Simulation summary

Compound & Space group & System & Theory & Remark & Surface energy [J/m²] \\
\hline
Ta3WMo8 & Immm & (001) surface, 9.5 Å film & BLYP & doubtful: it includes the strain energy of another functional's geometry & 2.79 \\
La3Al4Ge2 & C2/m & (010) surface, 4.3 Å film & rev-vdW-DF2 & doubtful: it includes the strain energy of another functional's geometry & 1.27 \\
MgLaAgSi2 & I-4m2 & (100) surface, 6.4 Å film & DFT-PBEsol & - & 1.35 \\
Sn6InCu3Au2 & R-3 & (11-20) surface plane, d_slab = 3.7 Å & HSE12s & doubtful: it includes the strain energy of another functional's geometry & 0.50 \\
Mn3Sb2 & R-3m & (10-11) surface, 13.4 Å film & DFT-PBEsol & doubtful & 0.93 \\
CsAuF6 & R-3 & (11-20) surface, 11.9 Å film & DFT-r2SCAN & - & 0.10 \\
Ni4SrP2 & P4_2/mnm & (001) surface plane, d_slab = 3.5 Å & DFT-r2SCAN & - & 1.16 \\
Ga3Al2P4Sb & Imm2 & (010) surface, 7.9 Å film & PET-OMat-S (machine-learned potential) & - & 0.67 \\
HfPo & P6_3/mmc & (11-20) surface plane, d_slab = 3.7 Å & DFT-r2SCAN & - & 0.58 \\
Rh2TaMg & I4/mmm & (100) surface plane, d_slab = 8.4 Å & DFT-r2SCAN & - & 2.07 \\
NiZrSi & I4/mmm & (001) surface plane, d_slab = 6.5 Å & SevenNet-l3i5 (machine-learned potential) & - & 1.76 \\
GaCuSrSi2 & I-4m2 & (100) surface plane, d_slab = 6.4 Å & DFT-HSE06 & doubtful: it includes the strain energy of another functional's geometry & 0.81 \\